Calculated properties

WC gives ScPtNiCu (Pmmm) a density of states within about 0.2 eV of the Fermi level of 0.245 states/eV per atom and a mean Fermi velocity of 3.692 10⁵ m/s. GFN1-xTB (tight binding) gives SnGe$_3$Si$_6$ (I-4m2) a lowest optical phonon at the zone centre (negative if imaginary) of 42.34 cm⁻¹. DFT-PBEsol gives V$_2$WMo (Fm-3m) (at 6 GPa) a volume of 14 Å³ per atom. DFT-r2SCAN gives CoRhAs2 (Pmn21) a calculated band gap of 0.0 eV. DFT-PBEsol predicts that BaSrTiTe$_4$ (P2$_1$/m) has a volume of 35 Å³ per atom. DFT (LDA) gives CoPdNi4 (P3m1) (+2.4% uniaxial strain along [11-20]) a density of states within about 0.2 eV of the Fermi level of 1.525 states/eV per atom, a spin polarisation near the Fermi level of -74.04 % and a largest spin moment on one atom of 1.679 μB. mBEEF gives HfAg5 (P4/mmm) (+2% biaxial strain in the (001) plane) a density of states within about 0.2 eV of the Fermi level of 0.557 states/eV per atom and a mean in-plane stress, positive in tension of 1.343 GPa. DFT-r2SCAN predicts that CuPd (P-6m2) has a density of states within about 0.2 eV of the Fermi level of 0.449 states/eV per atom, a mean Fermi velocity of 6.420 10⁵ m/s, a shear modulus (Hill average) of 55.57 GPa, a Young's modulus (Hill average) of 150.6 GPa, an elastic constant C11 of 254.0 GPa and an elastic constant C12 of 136.3 GPa.